Q: What does HSE06 with spin-orbit coupling give for Rb2Sb4S7 (space group No. 2)?
A: The difference between the direct and fundamental band gaps (HSE06+SOC) is 0.00 eV and the spin–orbit lowering of the HSE06 gap Eg is 0.04 eV.

Task: estimate the HSE06 with spin-orbit coupling result for lapieite (CuNiSbS3).
Answer: difference between the direct and fundamental band gaps (HSE06+SOC) 0.00 eV and spin–orbit lowering of the HSE06 gap Eg 0.03 eV

Q: What does HSE06 with spin-orbit coupling give for ThGeO4 (space group I41/amd)?
A: The difference between the direct and fundamental band gaps (HSE06+SOC) is 0.04 eV and the spin–orbit lowering of the HSE06 gap Eg is 0.09 eV.

Task: estimate the HSE06 with spin-orbit coupling result for CdAlSbTe (space group Pca21).
Answer: difference between the direct and fundamental band gaps (HSE06+SOC) 0.00 eV and spin–orbit lowering of the HSE06 gap Eg 0.23 eV

Q: What does HSE06 with spin-orbit coupling give for HgZnTeSe (space group No. 160)?
A: The difference between the direct and fundamental band gaps (HSE06+SOC) is 0.00 eV and the spin–orbit lowering of the HSE06 gap Eg is 0.23 eV.

Q: What does HSE06 with spin-orbit coupling give for AgBiP2Se6 (space group No. 148)?
A: The difference between the direct and fundamental band gaps (HSE06+SOC) is 0.00 eV and the spin–orbit lowering of the HSE06 gap Eg is 0.45 eV.

Task: estimate the HSE06 with spin-orbit coupling result for zinc-blende BAs.
Answer: difference between the direct and fundamental band gaps (HSE06+SOC) 2.15 eV and spin–orbit lowering of the HSE06 gap Eg 0.08 eV

Q: What does HSE06 with spin-orbit coupling give for MgCd3S4 (space group No. 215)?
A: The difference between the direct and fundamental band gaps (HSE06+SOC) is 0.00 eV and the spin–orbit lowering of the HSE06 gap Eg is 0.03 eV.

Task: estimate the HSE06 with spin-orbit coupling result for Cu2CdSiTe2S2 (space group No. 5).
Answer: difference between the direct and fundamental band gaps (HSE06+SOC) 0.00 eV and spin–orbit lowering of the HSE06 gap Eg 0.07 eV

Q: What does HSE06 with spin-orbit coupling give for AgMg2GaTe4 (space group No. 121)?
A: The difference between the direct and fundamental band gaps (HSE06+SOC) is 0.00 eV and the spin–orbit lowering of the HSE06 gap Eg is 0.24 eV.

Task: estimate the HSE06 with spin-orbit coupling result for AgPbSbS3 (space group P21/c).
Answer: difference between the direct and fundamental band gaps (HSE06+SOC) 0.03 eV and spin–orbit lowering of the HSE06 gap Eg 0.25 eV

Q: What does HSE06 with spin-orbit coupling give for PbO (space group No. 63)?
A: The difference between the direct and fundamental band gaps (HSE06+SOC) is 0.24 eV and the spin–orbit lowering of the HSE06 gap Eg is 0.12 eV.

Task: estimate the HSE06 with spin-orbit coupling result for K2Ga(CO3)(PO4) (space group No. 11).
Answer: difference between the direct and fundamental band gaps (HSE06+SOC) 0.00 eV and spin–orbit lowering of the HSE06 gap Eg 0.00 eV